Simulation summary

- Ac2PH2Br (P-3m1), neutral oxygen at an interstitial site, 24-atom cell, from the pure elements: DFT-r2SCAN formation enthalpy -3.7 eV
- Zn4Se3Te (I-42m), neutral Te interstitial, 32-atom cell, from the pure elements: mBEEF (remark: doubtful: it includes the strain energy of another functional's geometry) formation enthalpy 3.0 eV
- ZrMo6P4 (P-6m2): SevenNet-l3i5 (machine-learned potential) ΔEf -0.7 eV per atom
- cupric chromite (Fd-3m), nickel substituting for chromium, 25% Ni: DFT-HSE06 (remark: doubtful) total magnetization of the cell 8 μB, highest spin magnetic moment among all atomic sites 2.778 μB
- MgAg2SnS4 (P-42m), cadmium substituting for silver, 1 in 8: DFT-HSE06 calculated largest Eg near the Fermi energy 1.367 eV, calculated energy of the lowest unoccupied state relative to the highest occupied state 0.000 eV
- ThRuSi3 (I4mm): DFT-PBEsol ΔEf -0.8 eV per atom
- Ta3CN2 (P-6m2), H substituting for N (site 1 of 2), 1 in 16: DFT-r2SCAN ΔE_sub 4.1 eV
- V3TeSe (Cmcm): PBEsol+DMFT maximum long-time d-shell magnetic moment in the paramagnetic phase 0.270 μB, max. instantaneous d moment 1.925 μB, quasiparticle mass renormalisation 1.305
- ordered In0.125Ga0.25Al0.625As (Cm): DFT-HSE06 calculated largest Eg near the Fermi energy 1.799 eV, calculated energy of the lowest unoccupied state relative to the highest occupied state 1.799 eV
- Sr5AgO6 (C2/m), (010) facet, 5.3 Å film: DFT-HSE06 calculated energy band gap 0.0 eV
- OsCd2C6N6 (P-31m), neutral N vacancy, 30-atom cell: DFT (LDA) total magnetization of the cell 1.001 μB, highest spin magnetic moment among all atomic sites 0.205 μB
- PdCu5 (Cmmm): DFT-r2SCAN density of states N(E) averaged over approximately EF ± 0.4 eV 0.300 states/eV per atom
- LiBaBO3 (P21/c): DFT (LDA) calculated largest Eg near the Fermi energy 4.294 eV, calculated energy of the lowest unoccupied state relative to the highest occupied state 4.294 eV
- MgY6Ru5 (Immm), (001) facet, 21.6 Å film: MACE-MPA-0 (machine-learned potential) surface energy per unit area 1.3 J m-2
- K2IrCl2Br4 (C2/m), (001) facet, 11.7 Å film: DFT-r2SCAN avg. NN distance rNN 2.598 Å, film thickness t from the outermost nuclear positions 8.825 Å, shortest interatomic distance d_min 2.317 Å
- LaYMg4Cd2 (P4/mmm): vdW-DF2 density of states N(E) averaged over approximately EF ± 0.4 eV 0.482 states/eV per atom, Hill-averaged shear modulus GH 22.37 GPa, modulus of elasticity (Hill average) 56.34 GPa, stiffness matrix element C11 72.55 GPa, stiffness matrix element C12 12.50 GPa, stiffness matrix element C13 29.77 GPa
- CuBi (Pmma), sheet, 1 layer: DFT (LDA) work function Φ 4.2 eV
- HfZr12Al3 (P4/mmm), neutral Zr vacancy (site 2 of 5), 32-atom cell, from the pure elements: rMS-RPBEl (remark: doubtful: it includes the strain energy of another functional's geometry) formation enthalpy 2.1 eV
- V2MnRu3 (P4/mmm): DFT-HSE06 (remark: not the ground state) density of states N(E) averaged over approximately EF ± 0.2 eV 0.302 states/eV per atom, spin polarisation near the Fermi level 68.08 %, highest spin magnetic moment among all atomic sites 4.238 μB
- diantimony trisulfide (P21/m), two-dimensional (2D) nanosheet, 1 layer: r²SCAN+rVV10 E_vac − E_CBM 3.9 eV
- BPSe4 (I-4), (100) facet, 8.4 Å film: DFT-PBEsol surface energy per unit area 0.5 J m-2
- Be3ZnTe4 (P-43m), sulfur substituting for tellurium, 1 in 32: DFT-HSE06 calculated largest Eg near the Fermi energy 2.681 eV, calculated energy of the lowest unoccupied state relative to the highest occupied state 2.681 eV
- Pd3Ni3GeSi2 (P31m), cobalt substituting for silicon, 1 in 6: MGGAC density of states N(E) averaged over approximately EF ± 0.4 eV 0.356 states/eV per atom, spin polarisation near the Fermi level -11.55 %, total magnetization of the cell 3.103 μB, highest spin magnetic moment among all atomic sites 2.256 μB
- NiSiSe (Pca21), (100) facet, 8.5 Å film: DFT-PBEsol surface energy per unit area 0.9 J m-2
- cadmium germanium diphosphide chalcopyrite, scandium substituting for cadmium, 1 in 8: DFT-HSE06 calculated largest Eg near the Fermi energy 1.338 eV, calculated energy of the lowest unoccupied state relative to the highest occupied state 0.000 eV, total magnetization of the cell 1 μB, highest spin magnetic moment among all atomic sites 0.307 μB [experiment: undoped CdGeP2 (I-42d): band gap = 1.8 eV (0 K)]
- Ba6Ni5O15 (R32), gold substituting for nickel (site 2 of 3), 1 in 5: SOGGA11 total magnetization of the cell 3.013 μB, highest spin magnetic moment among all atomic sites 1.503 μB
- BaHf4S8 (R-3m), neutral argon at an interstitial site, 26-atom cell: DFT-HSE06 density of states N(E) averaged over approximately EF ± 0.4 eV 0.278 states/eV per atom
- iron trigallide (P42/mnm), rhenium substituting for gallium (3-fold site), 1 in 24: DFT-r2SCAN (remark: doubtful) calculated energy of the lowest unoccupied state relative to the highest occupied state 0.199 eV
- indium orthotantalate (Pnc2), gallium substituting for indium, 1 in 4: DFT-HSE06 unit-cell parameter a 5.165 Å, b lattice parameter 4.748 Å, lattice parameter c 5.721 Å, ⟨dNN⟩ (dopant site, 6-fold coordination) 2.025 Å, volumetric strain based on volume per atom -3.142 %
- paramelaconite (Cu4O3), cadmium substituting for copper (4-fold site), 1 in 16: DFT-r2SCAN density of states N(E) averaged over approximately EF ± 0.4 eV 0.138 states/eV per atom, spin polarisation near the Fermi level -7.86 %, total magnetization of the cell 6.915 μB, highest spin magnetic moment among all atomic sites 0.628 μB
- HfZrCN (P3m1), neutral zirconium antisite on the hafnium site (site 1 of 3), 36-atom cell, from the pure elements: DFT-HSE06 (remark: doubtful: it includes the strain energy of another functional's geometry) formation enthalpy 0.0 eV
- Ta5Ti2C7 (R-3m), silicon substituting for carbon (site 1 of 4), 4.76% Si: r²SCAN+SOC density of states N(E) averaged over approximately EF ± 0.4 eV 0.292 states/eV per atom